{"formula": "amorphous In-Ga-Zn oxide (In:Ga:Zn = 4:2:3)", "case": "O atom (bonded to 2 In, 1 Ga and 1 Zn; 3.54 Å from the defect) at interstitial H (charge +1; as a hydroxyl; nearest metals In at 2.6 Å, In at 2.7 Å, In at 2.8 Å, In at 2.9 Å and Ga at 3.1 Å)", "xc": "LAK on r2SCAN geometries", "remark": "such values missed their lab check; a learned potential made the glass", "NQCC C_Q for ¹⁷O [MHz]": -3.07}
{"formula": "amorphous In-Ga-Zn oxide (In:Ga:Zn = 1:1:4)", "case": "Ga atom (bonded to 4 O; 3.00 Å from the defect) at interstitial H (charge -1; as H on metal; nearest metals Zn at 1.6 Å, Ga at 2.2 Å, Ga at 2.6 Å, Ga at 3.0 Å and Zn at 3.1 Å)", "xc": "LAK on r2SCAN geometries", "remark": "such values missed their lab check; a learned potential made the glass; usually not the lowest form at this charge; includes a lasting rearrangement of the glass", "gallium-71 quadrupolar coupling C_Q [MHz]": -21.1}
{"formula": "3C-SiC", "sg": "F-43m", "case": "W on Si's site, 3C polytype, charge 0, spin 1, about Td symmetry, nucleus: Si with 4 C at 1.88 to 1.89 Å, 5.35 Å from the atom with the most spin, mean of 12 alike", "xc": "r2SCAN on HSE06 geometries", "remark": "the isotropic part lacks core polarization", "A_iso(²⁹Si) [MHz]": -1.34, "anisotropic part b of the silicon-29 hyperfine interaction (where A∥ = a + 2b) [MHz]": -0.08}
{"formula": "a-InGaZnO₄ (cooling rate 3 K/ps)", "case": "Ga atom (neighbours O at 1.75, 1.77 and 1.78 Å; nearest metal Ga at 3.07 Å; 2.72 Å from the defect) at an O vacancy (charge +2; the missing O was bonded to 1 Ga and 2 Zn; nearest metals Zn at 2.2 Å, Ga at 2.7 Å, Zn at 2.8 Å, Zn at 3.0 Å and Ga at 3.5 Å)", "xc": "HSE06 ΔSCF on r2SCAN geometries", "remark": "not checked against measurements; a learned potential made the glass; includes a lasting rearrangement of the glass; without the cell's charged background, about 0.2 eV higher per unit of positive charge", "Ga 2p core-level shift (CLS) from the mean Ga binding energy in the pristine film [eV]": 1.16}
{"formula": "bare amorphous Al2O3", "case": "surface O atom (bonded to 3 Al; 1.3 Å below the adsorbate-free surface's top heavy atom) beside intact adsorbed PH3, coverage 0.90 per nm²", "xc": "r2SCAN ΔSCF on r2SCAN+rVV10 geometries", "remark": "its lab check passed, but had no case like this; one small patch, and a learned potential made the glass", "O 1s core-level binding energy (CLBE, from the surface's pre-adsorption vacuum level, aligned to one measured peak) [eV]": 537.37, "binding energy offset of the oxygen 1s photoemission peak from the substrate's own peak [eV]": 0.50, "initial-state part of BE(O 1s) − BE(substrate O 1s) [eV]": 0.51, "final-state contribution to the O 1s core-level shift relative to the substrate peak [eV]": -0.01}
{"formula": "a-InGaZnO (In:Ga:Zn = 3:2:1)", "case": "O atom (bonded to 4 In and 1 Zn; 3.40 Å from the defect) at an O vacancy (charge 0; the missing O was bonded to 2 In, 1 Ga and 1 Zn; nearest metals Zn at 1.5 Å, Ga at 1.7 Å, In at 2.2 Å, In at 2.7 Å and In at 3.2 Å)", "xc": "LAK on r2SCAN geometries", "remark": "such values missed their lab check; a learned potential made the glass", "NQCC C_Q for ¹⁷O [MHz]": -1.55}
{"formula": "monolayer SnTe in the SnS structure", "case": "at +2% strain along the zigzag axis with the other axis held, uniform polarization reversal at fixed lattice", "xc": "r²SCAN", "remark": "not checked against measurements", "transition barrier between opposite polarization states [meV per 4-atom cell]": 21.08}
{"formula": "interstitial carbon near the interfaces of SiO₂ on the polar basal faces of 4H-SiC", "case": "2.1 Å into the amorphous SiO2 from interface 1, the Si face, (0001), of 4H-SiC against SiO2, bonded to 1 O at charge +2, bonded to 1 H + 1 O + 1 Si at charge -1", "xc": "HSE", "remark": "one site in one model; one charge is only metastable; the defect moves or rebonds away from this site; this method missed its lab check; includes rebonding", "Franck–Condon level for -1 → 0 above the valence band top of 4H-SiC [eV]": 1.56, "relaxation energy after the vertical transition from charge -1 to 0 [eV]": 2.16, "configuration-coordinate difference ΔQ between the 0 and -1 charge states [amu^½ Å]": 9.1}
{"formula": "amorphous ternary oxide containing indium and zinc in a mole ratio of 2 to 1", "case": "O atom (neighbours Zn at 1.88 Å (which has 4 O), In at 2.09 Å (5 O), In at 2.13 Å (6 O); 3.49 Å from the defect) at an O vacancy (charge +2; the missing O was bonded to 3 In; nearest metals In at 2.1 Å, In at 2.5 Å, In at 2.8 Å, Zn at 3.0 Å and Zn at 3.3 Å), convolved with a 1 eV broadening function, energies calibrated on the observed peak of ZnO", "xc": "r2SCAN with a full core hole", "remark": "not checked against measurements; a learned potential made the glass; includes a lasting rearrangement of the glass", "O K-edge XAS peak cross-section (1st of 4 peaks) [Mb]": 0.85, "X-ray absorption cross-section σ at the 2nd of 4 O K-edge peaks [Mb]": 0.79, "O K-edge XANES peak cross-section (peak 3 of 4) [Mb]": 0.46, "σ_abs at the 4th of 4 O K-edge maxima [Mb]": 0.48}
{"formula": "first transition state in the aqueous cleavage of the In-O bond of [In(OH)3-OSi(OH)3]⁻ (a cluster model of a silicate of In) by HF", "case": "3 further explicit waters, etchant at 1 mol/L, a path on which the metal first binds the new group; at this point: In-F forms", "xc": "B3LYP-D4/C-PCM", "magnitude of the unstable-mode frequency [cm^-1]": 95}
{"formula": "amorphous ternary oxide containing indium and gallium in a mole ratio of 1 to 1", "case": "Ga atom (bonded to 4 O at 1.81 to 1.93 Å), quenched, defect-free, sample ID 5", "xc": "r²SCAN", "remark": "such values missed their lab check; a learned potential made the glass", "gallium-71 quadrupolar coupling C_Q [MHz]": -26.7, "electric-field-gradient (EFG) asymmetry η": 0.58}
{"formula": "amorphous ternary oxide containing gallium and zinc in a mole ratio of 2 to 1", "case": "O atom (neighbours Ga at 1.83 Å (which has 4 O), Ga at 1.88 Å (4 O), Zn at 2.06 Å (4 O); 2.06 Å from the defect) at an O vacancy (charge +2; the missing O was bonded to 3 Ga; nearest metals Ga at 2.1 Å, Ga at 2.1 Å, Ga at 2.6 Å, Ga at 2.8 Å and Zn at 2.9 Å)", "xc": "r²SCAN", "remark": "such values missed their lab check; a learned potential made the glass", "NQCC C_Q for ¹⁷O [MHz]": 6.25, "electric-field-gradient (EFG) asymmetry η": 0.54}